Computed values

1. a-GaZnO (Ga:Zn = 2:1), O atom (bonded to 2 Ga and 1 Zn; 3.89 Å from the defect) at an O vacancy with one H 3.4 Å away (charge +1; as H on metal; the missing O was bonded to 2 Ga and 1 Zn; the metals nearest to the vacant site are Ga at 1.7 Å, Ga at 2.0 Å, Zn at 2.1 Å, Ga at 3.3 Å and Zn at 3.4 Å): r²SCAN (remark: such values missed their lab check; a learned potential made the glass) C_Q(¹⁷O) 5.50 MHz, electric-field-gradient (EFG) asymmetry η 0.40
2. a shorted capacitor of polar (Pca21) Hf0.5Zr0.5O2 (001) between O-ended RuO2(100) electrodes, 8 cation planes thick, ordered alloy, rutile RuO2 strained to fit the film, abrupt single-domain model, polarization counted from cubic fluorite, with 1/2 O removed and 1/2 F added for each outermost cation at its top interface, polarized away from the top interface, planes counted from the interface that the polarization points away from: r²SCAN+rVV10 (remark: not checked against measurements) DOS at the Fermi level in cation layer 7 0.0026 per eV per cation, DOS at the Fermi level in cation layer 8 0.050 per eV per cation
3. reactant-side complex (gas-phase oxidative addition, IrCl(CO)2 + CH4 → IrH(CH3)Cl(CO)2), 2S+1 = 1: ωB97M-V//ωB97X-D3(BJ) (remark: not checked against measurements) relative enthalpy ΔH at 298 K (isolated reactants taken as zero) -37.6 kJ mol⁻¹
4. reaction ZrCpCl3* + SiH3* → ZrCpCl2* + SiH3Cl* on Si-terminated ZrSi2(021) (axes c < a < b): optB88-vdW//rev-vdW-DF2 (remark: the same calculation in rev-vdW-DF2 missed its lab check) activation energy relative to the separately adsorbed reactants 1.14 eV
5. adsorbed layer of CH3 on Al-terminated Ni2Al3(10-11), periodic surface cell of 1.21 square nanometres: r²SCAN+rVV10//rev-vdW-DF2 (remark: not checked against measurements; the surface itself rearranges; may be far too high, as forms that rebuild the surface were set aside) E_ads per adsorbate at 11.6 nm⁻² (average, negative = bound) -1.67 eV
6. the reactant complex of the gas-phase ligand exchange Mo(CH3)2F4 + Al(CH3)3 → Mo(CH3)3F3 + Al(CH3)2F, singlet: ωB97X-D3(BJ) entropy relative to the separated reactants at 298 K and 1 bar -164.1 J/(mol K), Σq_Hirshfeld (atoms of reactant 1) 0.30 e
7. extra O atom at an interstitial site near the amorphous HfO2/amorphous InGa3Zn2O8 interface, depth 0.1 Å in amorphous HfO2 measured from interface 2, bonds to 1 In and 2 O in the +2 charge state and to 2 Ga, 1 In and 1 Zn in the -2 state: HSE06 (remark: one site in one model; shallow levels aren't counted; the defect moves or rebonds away from this site; its depth differs with its charge) stable charge state at the VBM of amorphous InGa3Zn2O8 2 e, equilibrium charge state at EF = EC in a-InGa3Zn2O8 -2 e
8. a-GaZnO (Ga:Zn = 5:1), Ga atom (bonded to 5 O; 2.85 Å from the defect) at interstitial H (charge +1; as a hydroxyl; nearest metals Ga at 2.4 Å, Ga at 2.5 Å, Ga at 2.9 Å, Ga at 3.1 Å and Zn at 3.3 Å): r²SCAN (remark: not checked against measurements; a learned potential made the glass; without the cell's charged background, about 0.2 eV higher per unit of positive charge; with the core hole its sign may differ) initial-state Ga 1s core-level shift (CLS) from the mean Ga binding energy in the defect-free film 0.28 eV, initial-state Ga 1s core-level binding energy shift relative to the same atom in the defect-free structure 0.15 eV
9. SiH3N(CH3)2/NbSi2(10-12) (Si termination, N(CH3)2 precoverage 3.9 nm⁻²), periodic surface cell of 1.53 square nanometres: optB88-vdW//rev-vdW-DF2 (remark: the same calculation in rev-vdW-DF2 missed its lab check on clean surfaces; an adsorbed state may be short-lived; it may split as it lands; it binds differently on the clean surface) shift in adsorption energy vs. the clean surface (positive if weaker) 1.00 eV
10. vacuum-separated ZrO2 (111) slab containing 6 cation planes and constructed from the non-centrosymmetric orthorhombic structure (space group Pca2_1), polar axis c, with 1 × (OH⁻ added on the positive face and H⁺ added on the negative face), doped with 1 Al for Zr and 1 interstitial H per 46 Å² cell, dopants in the outermost cation layer at the polarization's positive face: LDA on r²SCAN+rVV10 geometries (remark: not checked against measurements; sensitive to the arrangement of H) change in vacuum-level offset upon doping (positive-polarization face minus negative-polarization face) 0.26 eV
11. interstitial H near the interface of HfO2 on Ge(001), 0.4 Å into the Ge from interface 2, the lower (001) face of Ge against HfO2, bonded to 1 O at charge +1, bonded to 1 O at charge -1, Fermi level at the VBM of Ge, against H2 molecules: HSE06 (remark: one site in one model; its depth differs with its charge; not checked against measurements) E^f (q = +1) -1.14 eV
12. amorphous In2O3, hydroxyl's O at interstitial H (charge +1): LAK ΔSCF on r²SCAN geometries (remark: a learned potential made the glass; without the cell's charged background, about 0.2 eV higher per unit of positive charge; some sites aren't minima in HSE06; some sites include a lasting rearrangement of the glass) O 1s core-level shift (CLS) averaged over 29 sites and referenced to the mean O binding energy in the defect-free film 1.78 eV, lowest O 1s core-level shift among 29 sites, relative to the mean O 1s binding energy of the defect-free film 1.06 eV, highest O 1s core-level shift among 29 sites, relative to the mean O 1s binding energy of the defect-free film 2.54 eV, average O 1s binding energy shift of the 6 O atoms coordinated by 2 In, with respect to the O average in the defect-free film 1.51 eV, average O 1s binding energy shift of the 22 O atoms coordinated by 3 In, with respect to the O average in the defect-free film 1.85 eV
13. gaseous Ir(C5Me5)(C2H4)2, name: bis(ethylene)(pentamethylcyclopentadienyl)iridium: G0W0@ωB97X-D3(BJ)//ωB97X-D3(BJ) (remark: not checked against measurements) vertical ionization energy from occupied level 19 (counted from the HOMO, degenerate levels as one) 15.7 eV, vertical ionization energy from occupied level 20 (counted from the HOMO, degenerate levels as one) 17.1 eV, vertical ionization energy from occupied level 21 (counted from the HOMO, degenerate levels as one) 18.4 eV, vertical ionization energy from occupied level 22 (counted from the HOMO, degenerate levels as one) 18.8 eV, vertical ionization energy from occupied level 23 (counted from the HOMO, degenerate levels as one) 20.3 eV, vertical ionization energy from occupied level 24 (counted from the HOMO, degenerate levels as one) 23.0 eV
14. HBr on α-cristobalite SiO2 (101) with 4.9 Cl per square nanometre, intact molecule, surface coverage 0.61 nm^-2: r²SCAN+rVV10 (remark: not checked against measurements) adsorption energy, defined as E(adsorbate/surface) − E(surface) − E(free adsorbate) -0.18 eV
15. Al0.5Ga0.5N (0001) surface, H-covered, reaction H* + H* → H2(g) (recombinative desorption) at two neighbouring top atoms (Ga-H and Ga-H), H on three of every four top atoms, 1.02 nm² cell: transition-state theory on r²SCAN+rVV10 (remark: this method missed its lab check on barriers; one random arrangement of the alloy) log10 of the barrier-crossing rate constant (k in s⁻¹) at 700 °C 1.7, log10 of the barrier-crossing rate constant (k in s⁻¹) at 900 °C 3.9, log10 of the barrier-crossing rate constant (k in s⁻¹) at 1100 °C 5.5
16. β-Si3N4(0001) with 6.0 NH2 and 6.0 NH per nm², band of the symmetric N-H stretch of weakly hydrogen-bonded NH2 bonded to Si (one mode per cell) at the reacting site after the step N-H* + RuCp2 → N-Ru(C5H5)* + CpH, 1.5 nm² cell: r²SCAN+rVV10 (remark: such values missed their lab check in r2SCAN+rVV10; the product may have lower forms) ω_harm 3455 cm-1, ω_harm (D in place of H) 2500 cm-1
17. In-Ga-Zn oxide (amorphous, 2:1:3 metal atomic ratio), In atom (bonded to 6 O; 2.74 Å from the defect) at interstitial H (charge +1; as a hydroxyl; nearest metals Zn at 2.4 Å, Zn at 2.5 Å, In at 2.5 Å, Ga at 2.7 Å and In at 2.7 Å): r²SCAN (remark: such values missed their lab check, which had only other elements; a learned potential made the glass; includes a lasting rearrangement of the glass) C_Q(¹¹⁵In) 214 MHz, electric-field-gradient (EFG) asymmetry η 0.37
18. complex of one indium vacancy and 3 hydrogen atoms near the a-HfO2/a-In2O3 interface, in the amorphous In2O3, 3.0 Å away from interface 1: r²SCAN (remark: one site in one model; includes a wider rearrangement of the stack; an unsure charge correction; not checked against measurements) interstitial-H binding energy (positive if bound) relative to 3 separate H_i 4.9 Å into amorphous In2O3, Fermi energy at the a-In2O3 VBM -0.03 eV
19. NH2* + O* -> NH* + OH* step on the Si-terminated Mo5Si3(110) slab: optB88-vdW//rev-vdW-DF2 (remark: the same calculation in rev-vdW-DF2 missed its lab check) activation energy relative to the separately adsorbed reactants 1.93 eV
20. α-antimony telluride, As interstitial, at the chemical-potential limit giving the lowest formation energy, Δμ(As) = 0 eV (elemental reference): r²SCAN+rVV10 with HSE06 band edges (remark: an unsure finite-size correction; a lower state may be missing; not checked against measurements) E_form at the VBM (q = +3) 1.45 eV, E_form at the VBM (q = +1) 1.75 eV, E_form at the VBM (q = 0) 1.92 eV
21. additional potassium atom in the amorphous Ru72B28 matrix, relaxed from the largest voids, site-averaged: PBEsol on r²SCAN geometries (remark: the same calculation in r2SCAN missed its lab check; a learned potential made the glass; other atoms move most in some hops; single hops understate the barrier to diffusion) activation energy of the lowest-barrier elementary jump 2.49 eV
22. In-Ga-Zn oxide (amorphous, 1:1:2 metal atomic ratio), Ga atom (bonded to 4 O; 3.85 Å from the defect) at an O vacancy (charge 0; the missing O was bonded to 1 In, 1 Ga and 2 Zn; nearest metals Zn at 1.8 Å, In at 1.9 Å, Zn at 1.9 Å, Ga at 2.5 Å and Zn at 3.4 Å): r²SCAN (remark: such values missed their lab check; a learned potential made the glass) gallium-71 quadrupolar coupling C_Q 12.3 MHz, electric-field-gradient (EFG) asymmetry η 0.55
23. Ru(CH2CHCHCH2)(CO)3 adsorbed on Ru(0001) precovered with 7.5 NH per nm², 1.59 nm² cell: rev-vdW-DF2 (remark: a ligand is bound by another atom than usual; the layer has a lower arrangement that the search missed) nearest-neighbor distance from adsorbate Ru to surface Ru 2.60 Å, minimum adsorbate–surface C–Ru distance 1.99 Å, length of the longest Ru-C bond within the adsorbed species 2.35 Å, maximum C-C bond length within the adsorbate 1.45 Å, length of the longest C-O bond within the adsorbed species 1.25 Å, d(Ru–O) in the adsorbate 2.30 Å
24. transition state in the aqueous oxidation of the Si-H bond of Si(GeH3)3-H (a cluster model of SiGe) by H2O2 with HCl, 3 further explicit waters, etchant at 1 mol/L, its parts already together, one-step oxidation; at this point: Si-O forms, H-O forms, Si-H breaks, O-O breaks and H transfer: B3LYP-D4/C-PCM distance between the central Si and the leaving H 1.568 Å, imaginary frequency magnitude 776 cm-1, incipient Si–O bond length 2.975 Å, angle θ between the incipient bond and the bond to the leaving group (LG) 8 °
25. monoclinic HfO2 (P21/c), Ca on Hf's site next to Ti on Hf's site, charge -2, atom: Ti with 7 O at 1.78 to 2.56 Å, part of the defect: HSE06 ΔSCF on r²SCAN geometries (remark: such values missed their lab check, which had only other elements) Ti 2p core-level binding energy shift relative to substitutional Ti on the Hf site in charge state 0 -0.62 eV
26. F-43m GaP host with zinc incorporated at 1.56% of the gallium lattice positions (3.9×10²⁰ cm⁻³), neutral dopants in a periodic supercell, undoped r2SCAN lattice parameters, without SOC: TASK on r²SCAN geometries (remark: the same calculation in HSE06 missed its lab check) calculated bandgap shift of the undoped host with the same number of holes and a uniform compensating background 0.012 eV, optical effective mass m*_opt of the dopant-free host with as many holes and a uniform neutralizing background 0.424 m0, unscreened plasma energy of the undoped host at the same hole concentration with a jellium background 1.12 eV
27. otherwise clean Si(001)-2×1, reaction SiHCl2* → SiHCl* + Cl* (decomposition of an adsorbed fragment; the group's Cl moves to a surface Si atom that is bonded to its site, and its Si atom bonds to a surface Si atom that is bonded to its site) at neighbouring atoms of two dimers in one row (Si-SiHCl2 and Si-H), 2.36 nm² cell: HSE06-D3(BJ)//r²SCAN+rVV10 (remark: not checked against measurements; the reference surface isn't in its lowest form; the reference surface relaxed to a lower form) ΔrE 0.05 eV, energy of reaction to the product, lowest-energy site found -0.75 eV
28. ruthenium aluminide (RuAl) (#221), randomly placed In atoms on Ru sites, 2.8 defects per 100 lattice sites, i.e. 6% of the Ru sublattice: r²SCAN on PBEsol geometries g(EF), electronic density of states per atom at the Fermi level 0.67 states/(eV atom)
29. α-alumina (#167), C on the Al site paired with the O vacancy, N↑ − N↓ equivalent to 2 μB at q = -1 and 1 μB at q = -2: r²SCAN (remark: the same atoms are lower as another defect; it has rearranged away from the named sites; such energies were too low in their lab check) classical (Franck-Condon) emission energy for radiative electron capture at charge -1 1.50 eV, Franck-Condon photoionization energy for electron release from charge -2 5.02 eV, vertical PL energy, valence band hole captured by the defect at q = -2 2.13 eV, vertical excitation energy from the VBM to the defect level, initial charge state -1 5.65 eV
30. oxygen vacancy near the interface between Al2O3 and In-terminated InP(001), 4.6 Å into the amorphous Al2O3 from interface 1, the upper cation-terminated (001) face of InP against Al2O3, at a site bonded to 3 Al: HSE06 (remark: one site in one model; one charge is only metastable; a charge may be bound only by the small cell; a lower structure may be missing; this method missed its lab check; includes rebonding) mass-weighted distortion ΔQ (+2/0) 15.2 amu^½ Å
31. aluminum nitride (AlN), Pt on the Al site, spin-1/2 center with charge -2 and roughly C1 symmetry: DD-PBE0 on HSE06 geometries net spin magnetization summed over all Al sites 0.05 electrons, net spin magnetization summed over all N sites 0.32 electrons, net spin magnetization summed over all Pt sites 0.62 electrons
32. Mo3Al (Pm-3n), free-standing 0.61 nm thick (110) film, 7 atomic layers, both faces Mo-terminated and cut 0.87 Å above the next Al layer, 300 K, current along [001]: PBEsol + non-self-consistent spin-orbit coupling on rescaled r²SCAN geometries (remark: not checked against measurements; functionals differ widely on its moments) ballistic electrical conductance per unit width with a rigid -0.2 eV shift of the Fermi level 4.99 G₀/nm, ballistic electrical conductance per unit width with a rigid -0.1 eV shift of the Fermi level 5.82 G₀/nm, ballistic electrical conductance per unit width with a rigid +0.1 eV shift of the Fermi level 8.19 G₀/nm, ballistic electrical conductance per unit width with a rigid +0.2 eV shift of the Fermi level 7.07 G₀/nm